Compound  Symmetry  Case  Functional  Remark  Result
a free-standing (101) film of 12 cation layers cut from polar orthorhombic (Pca21) Hf0.5Zr0.5O2  -  polar axis c, Hf and Zr in alternate planes, with 3 H2O taken up on each face and 1 × (H⁺ taken off on the positive face and H⁺ added on the negative face) per 37 Å² cell  LDA on r²SCAN+rVV10 geometries  not checked against measurements; some molecules are loosely bound and turn easily; sensitive to the arrangement of H  vacuum level at the polarization's positive face minus that at its negative face -0.26 eV
Co  Fm-3m  free-standing 1.2 nm thick (111) film, 6 atomic layers, 300 K, current along [1-21]  r²SCAN on rescaled PBEsol geometries  not checked against measurements  ballistic conductance per width 17.7 G₀/nm; ballistic conductance per cross-sectional area 1.13 ×10¹⁵ S/m²; ratio to the bulk's ballistic conductance per area 0.891; ratio to the bulk's conductivity (at the same constant relaxation time) 0.882; share of the ballistic conductance in the majority spin channel 48 %
bare C54-TiSi2(001)  -  reaction Hf(NMe2)4 → C8H23HfN4* + H* (by C-H scission; Hf(NMe2)4 = tetrakis(dimethylamido)hafnium) at a full inhibitor layer of butanal (bound by butanal → C4H7O* + H*; 3.8 per nm²), less one molecule per cell,, 1.57 nm² cell, gas at 10 Pa  transition-state theory on optB88-vdW//r²SCAN+rVV10  not checked against measurements; a product has no bond to the surface, and might desorb; the inhibitors move aside, over an unknown barrier; the slab has a lower form; with estimated vibrations  log10 of the reverse rate constant in s⁻¹ (250 °C) 10.3
the reaction MoO2(C2H5)F* → MoO2F* + C2H5* on Mo(110)  -  -  rev-vdW-DF2  this method missed its lab check  activation barrier from the adsorbed reactant 0.38 eV
gaseous BBr3(SMe2)⁻  -  doublet, in loosely held pieces, anion of: tribromo(dimethyl sulfide)boron  ωB97X-D3(BJ)  -  shortest B-Br distance 2.017 Å; B-S distance 1.872 Å
gas-phase dissociative ionization e⁻ + NiCpH → NiCp + H⁺ + 2 e⁻  -  -  PBE0-D3(BJ)//ωB97X-D3(BJ)  not checked against measurements  thermochemical threshold energy at 0 K 16.44 eV
reaction Ru(EtCp)(dmpd)* → Ru(EtCp)* + dmpd* on Ru(0001) precovered with 0.6 (EtCp) per nm²  -  1.59 nm² cell, dmpd: 2,4-dimethylpentadienyl  RPBE//rev-vdW-DF2  any barrier to entering the layer is left out; only an estimate, as no saddle converged  energy of the transition state relative to the gas-phase reactant 1.90 eV
OH-terminated amorphous SiO2 (4.1 OH nm⁻²)  -  reaction O-H* + Ru(C6H6)(chd) → O-Ru(C6H6)(chd·H)* (Ru(C6H6)(chd) = (benzene)(1,3-cyclohexadiene)ruthenium) at a full inhibitor layer of acetic acid (bound by AcOH + OH* → C2H3O2* + H2O; 3.4 per nm²), less one molecule per cell,, 1.45 nm² cell  optB88-vdW//r²SCAN+rVV10  not checked against measurements; a spectator ligand has slipped on or left its metal; an unconfirmed saddle; one patch of a glass that a learned potential made; the slab has a lower form  transition-state energy (relative to the separated reactants) 0.51 eV; activation barrier (from the adsorbed state) 1.44 eV; shift of the transition-state energy by the inhibitor (inhibited less uninhibited surface, each at its best site) 1.04 eV